Within HSE06+D3(BJ), C2H4N4 (P21/c) (at 1 GPa) is found to have an electron effective mass m* of 1.11 m0.

Within BLYP, UWB4 (Cmmm) ((001) in-plane biaxial strain of +2%) is found to have a theoretical band-gap energy of 0.00 eV.

Within PET-OMat-S (machine-learned potential), Ti2WCN2 (I4mm) (at 8 gigapascals) is found to have a volume per atom of 9.8 Å^3/atom.

C18H10Cl2O2S2 (P-1) (at 4.5 gigapascals) was studied in r²SCAN+D4 (remark: doubtful: the cell isn't fully relaxed), where its electron effective mass m* equals 4.30 m0.

TaO (I-4m2) was studied in HSE, where its density of states N(E) averaged over approximately EF ± 0.4 eV equals 0.520 states/eV per atom.

Within r²SCAN, Ag2Cu3CoSn2 (Pm) (at 8 GPa) is found to have a lattice parameter a of 4.579 Å, a lattice parameter b of 4.361 Å, a cell length c of 5.797 Å, a ρ of 10.08 g/cm^3, an average distance from each atom to its closest neighbor of 2.607 Å and a shortest Ag–neighbor distance in the first coordination shell of 2.607 Å.

Within PBEsol+D3(BJ), SnSSe (Pbcm) is found to have a volume per atom of 27.2 Å^3/atom.

Sc2MnCuPb4 (Amm2) was studied in SevenNet-l3i5 (machine-learned potential), where its frequency of the lowest Γ-point optical mode (negative values denote imaginary frequencies) equals 38.67 cm^-1.

Ag3TeS3F (R3m) was studied in SevenNet-l3i5 (machine-learned potential), where its volume per atom equals 24.4 Å^3/atom.

CdSn3O4 (I4mm) (at 2 gigapascals) was studied in HSE06+D3, where its theoretical direct band gap equals 1.705 eV.

Within r²SCAN, Sc2MnZrO6 (R3) (remark: doubtful) is found to have a reciprocal of the direction-averaged inverse hole effective mass of 4.556 m0.

Al2B6N5P3 (P3m1) (+2% strain along the [1-100] axis, no transverse cell relaxation) was studied in GGA-PBEsol (remark: doubtful: the gap is so narrow that the bands may be crossed or inverted), where its theoretical band-gap energy equals 0.08 eV.

Within PET-OMat-S (machine-learned potential), Ir3PtPd3Al (C2/c) is found to have a volume per atom of 14.8 Å^3/atom.

Within r²SCAN, CdPbSeTe (P4/nmm) (at 4 gigapascals) is found to have a volume per atom of 27.5 Å^3/atom.

NaLaIn2I6 (R3) (-4.5% strain along the [0001] axis, no transverse cell relaxation) was studied in SCAN, where its theoretical direct band gap equals 3.086 eV.

Cu2ZnSiS2Te2 (C2) was studied in HSE, where its strong-absorption onset (α = 10 μm⁻¹) equals 2.687 eV, its R(589 nm) equals 26.83 %, its real part of the complex refractive index at 589 nm equals 3.145, its extinction coefficient κ (λ = 589 nm) equals 0.116, its real part of the complex refractive index at 193 nm equals 2.239 and its extinction coefficient κ (λ = 193 nm) equals 1.903.

AgCuAlInTe4 (I-4) was studied in GGA-PBEsol, where its isotropic shear modulus μ (Hill approximation) equals 19.16 GPa, its modulus of elasticity (Hill average) equals 51.14 GPa, its stiffness matrix element C11 equals 67.30 GPa, its stiffness matrix element C12 equals 43.81 GPa and its stiffness matrix element C13 equals 43.37 GPa.

In2GaP3 (Immm) was studied in HSE (remark: doubtful: it includes the strain energy of another functional's geometry), where its E_form equals 0.03 eV/atom.

NbW8 (I4/mmm) was studied in GGA-PBEsol, where its volume per atom equals 15.9 Å^3/atom.

Within PBEsol+DMFT, Co4Pd3Ni3 (P3m1) (ε_[11-20] = +1%, uniaxial) is found to have a max. long-lived d moment (PM state) of 1.480 Bohr magnetons, a largest instantaneous d-shell magnetic moment of 1.843 Bohr magnetons and a mass enhancement m*/m of 3.072.

Within DFT-LDA, Ti2InN (R3m) (biaxially strained by -4.5% in the (11-20) plane, cell otherwise fixed) is found to have a density of states N(E) averaged over approximately EF ± 0.2 eV of 0.524 states/eV per atom and a ⟨vF⟩ of 2.807 10⁵ m/s.

tetragonal CsO2 ((001) in-plane biaxial strain of -1.2%) was studied in optB88-vdW (remark: doubtful: the average over energy may be far from the value at the Fermi level itself, and can even change the other way), where its density of states N(E) averaged over approximately EF ± 0.2 eV equals 2.279 states/eV per atom.

YGaSnSi (P4/mmm) (+3% biaxial strain in the (110) plane) was studied in MACE-MPA-0 (machine-learned potential), where its volume per atom equals 22.2 Å^3/atom.

Ni2AgAl4 (R3m) was studied in HSE, where its E_form equals -0.18 eV/atom.